Calculations on polar orthorhombic (Pca21) Hf0.5Zr0.5O2 with Ti on 25% of the cation sites (zero pressure, single Hf12Zr12Ti8O64 SQS realization, uniform (no nucleation or domain walls) switching via Pbcm with through-plane O displacement past the cations) with r²SCAN+rVV10 (remark: this method missed its lab check; real films switch at far lower fields) yield an intrinsic coercive field from the path's steepest slope (forward) of 12.5 MV/cm and an intrinsic coercive field from the path's steepest slope (backward) of 12.5 MV/cm.
With ωB97M-V//ωB97X-D3(BJ), we obtain for the unimolecular decomposition of ZnHCl(g) to ZnCl(g) and H(g) (remark: not checked against measurements) a bond dissociation energy at 0 K of 3.43 eV.
With HSE, we obtain for interstitial H near the a-SiO2/a-InGaZnO4 interface (on the a-InGaZnO4 side, 0.9 Å from interface 1, bonds: 1 O at charge +1, 2 Ga at charge -1) (remark: one site in one model) a net spin moment (charge state +1) of 0.00 μB, a length of the H atom's shortest bond, to O (charge state +1) of 1.004 Å and an intrinsic atomic orbital (IAO) charge of the H atom (charge state +1) of 0.38 e.
Calculations on AlH on Ni(111) with RPBE//rev-vdW-DF2 (remark: the same calculation in rev-vdW-DF2 missed its lab check) yield a formation energy (against Al(s) and H2(g)) of -0.74 eV.
Calculations on atomic Si adlayer on Ru(10-15) (supercell area of 1.35 nm²) with rev-vdW-DF2 yield a work function (0.7 per nm²) of 4.91 eV, a mean Bader charge per adsorbate (0.7 per nm²) of 0.29 e, a work function (3.0 per nm²) of 5.05 eV, a mean Bader charge per adsorbate (3.0 per nm²) of 0.27 e, a work function (5.9 per nm²) of 4.97 eV and a mean Bader charge per adsorbate (5.9 per nm²) of 0.30 e.
Calculations on gaseous HfCl2(NH3) (name: amminedichlorohafnium) with ωB97M-V without VV10//ωB97X-D3(BJ) (remark: spin-contaminated) yield a dipole moment of 5.88 D.
Calculations on a Rh-for-Al substitution (Rh_Al) in sapphire (Al2O3) (total magnetization (μB): 1 for q = +1, 0 for q = 0) with DD-r²SCAN (remark: such values missed their lab check) yield a relaxation energy (charge +1, from the geometry of charge 0) of 0.99 eV, a Huang Rhys factor (charge +1, from the geometry of charge 0) of 11, an effective phonon energy (charge +1, along the +1/0 configuration coordinate) of 85 meV, a relaxation energy (charge 0, from the geometry of charge +1) of 1.01 eV, a Huang Rhys factor (charge 0, from the geometry of charge +1) of 11 and an effective phonon energy (charge 0, along the +1/0 configuration coordinate) of 85 meV.
Calculations on the etch step (*O)3Si(OCH3) + HCl(g) → (*O)2SiCl(OCH3) + *OH (HCl breaking the Si-O back bond) on SiO2(101) surface in the α-cristobalite phase with a silanol number of 4.9 OH/nm² (single silanols) (cell area 1.63 nm²) with transition-state theory on HSE06-D3(BJ)//r²SCAN+rVV10 with a CCSD(T) cluster correction (remark: r2SCAN+rVV10 missed its lab check on barriers) yield a log10 of the rate of crossing the barrier in s⁻¹ (from the gas at 1 Torr, per free site, 25 °C) of -22.5, a log10 of the rate of crossing the barrier in s⁻¹ (from the gas at 1 Torr, per free site, 250 °C) of -11.9, a log10 of the rate of crossing the barrier in s⁻¹ (from the gas at 1 Torr, per free site, 600 °C) of -6.1, a log10 of the rate constant of crossing the barrier in s⁻¹ (from the adsorbed state, 25 °C) of -17.8, a log10 of the rate constant of crossing the barrier in s⁻¹ (from the adsorbed state, 250 °C) of -4.8 and a log10 of the rate constant of crossing the barrier in s⁻¹ (from the adsorbed state, 600 °C) of 2.2.
With rev-vdW-DF2, we obtain for an individual platinum atom on otherwise adsorbate-free silicon (100) with rows of buckled dimers forming a p(2×2) structure (adsorbate–surface reactions permitted) (remark: the same calculation in r2SCAN+rVV10 missed its lab check; an atom lies within the surface; it reacts with the surface, and a lower structure may well be missing; the program warned about an electronic state) a binding energy against the free atom (positive if bound) of 5.51 eV.
With LAK on r²SCAN geometries, we obtain for an O atom (bonded to 2 In and 1 Zn; 3.57 Å from the defect) at an O vacancy (charge +2; the missing O was bonded to 1 In, 1 Ga and 1 Zn; nearest metals In at 2.3 Å, Zn at 2.4 Å, Ga at 2.8 Å, In at 3.1 Å and Ga at 3.4 Å) in low-density a-InGaZnO4 (ρ = 5.24 g/cm³) (remark: such values missed their lab check; a learned potential made the glass; the sign means little, as η is near 1) a quadrupole coupling C_Q of ¹⁷O of 4.21 MHz.
Calculations on the reaction Si-C + H2O → Si-OH + H-C of one molecule with one Si-C bond in Si40C44H60 model of a-SiC:H at 42 at% H (attack at Si bearing 1 H and 3 C, at one 1.92 Å bond selected for a low-energy TS, leaving C attached to 4 Si with its other bonds at 82°, 110° and 130° to this one) with PBE0-D3(BJ) on r²SCAN+rVV10 geometries (remark: the glass is a bond-switching model) yield a computed gap of the cell at Γ (before the molecule comes) of 4.47 eV, a computed gap of the cell at Γ (with the molecule beside it, before it reacts) of 4.45 eV, a computed gap of the cell at Γ (at the transition state) of 4.43 eV and a computed gap of the cell at Γ (in the product) of 4.50 eV.
With HSE, we obtain for freestanding monolayer h-BN with Cu substituted at the B site (remark: the conduction band edge is a weakly bound state; such values missed their lab check) a transition level below conduction band (0/-1) of 2.82 eV.
Calculations on a Si atom (bonded to 4 O at 1.61 to 1.65 Å; 2.0 Å into the amorphous SiO2 from the Si/SiO2 interface at the channel's upper face) in a stack of HfO2/nitrided-SiO2 gate stack on Si(001) with HSE (remark: one small model of the interface) yield an intrinsic-atomic-orbital (IAO) charge of Si (ground state) of 1.84 e.
Calculations on 4H-SiC (P63mc) with Te on 2.78% of the Si sites (1.3×10²¹ cm⁻³) (periodic array of neutral dopants, site beside 4 C (quasi-cubic), at the undoped r2SCAN lattice, site symmetry m) with r²SCAN (remark: not checked against measurements; another form is close in energy, and other methods may prefer it) yield a lattice strain along c if the cell were freed of 0.697 %, a lattice strain perpendicular to c if the cell were freed of 0.392 %, a linear lattice strain per dopant density of 3.67 Å³ and a computed change in the band gap from the dopants' lattice strain alone of -0.015 eV.
Calculations on D022 Ni3V with PBEsol + Boltzmann transport (remark: the same calculation in r2SCAN missed its lab check) yield a phonon-limited resistivity at 373 K (along a) of 18.3 μΩ cm, a phonon-limited resistivity at 373 K (along c) of 17.6 μΩ cm and a phonon-limited resistivity at 373 K (averaged over directions) of 18.1 μΩ cm.
With r²SCAN+rVV10, we obtain for a free-standing (011) film of 8 cation layers cut from polar orthorhombic (Pca21) ZrO2 (polar axis c, with 1 NH3 taken up on each face per 38 Å² cell) (remark: not checked against measurements; includes the effect of the field from its faces' net charge; it may have no barrier to the lower form; only metastable) an excess energy per surface area (mean of both faces, relative to the crystal and free NH3 at 0 K) of 1.384 J/m², an energy relative to the bulk monoclinic (P21/c) phase and free NH3 at 0 K of 443.4 meV per cation and an energy above the lowest structure found for this film of 69 meV per cation.